Simulation summary

formula, case, method, remark, overall reaction energy per atom removed [eV]
"fluorinated monoclinic HfO2(-111), with 18.3 F per nm²", "reaction Hf* + 4 F* + 2 H(Me2amd)(g) → Hf vacancy + HfF2(Me2amd)2(g) + 2 HF(g) (Me2amd = N,N'-dimethylacetamidinate) at a top Hf atom (originally bonded to 6 F; already out on the surface, 6.3 Å from its lattice site), in a rebuilt form of the surface, 1.31 nm² cell", rev-vdW-DF2//r²SCAN+rVV10, "r2SCAN+rVV10 missed its lab check on which materials etch; the surface has many rebuilt forms, and lower ones may exist; the surface is metastable, as it has a lower form", 2.73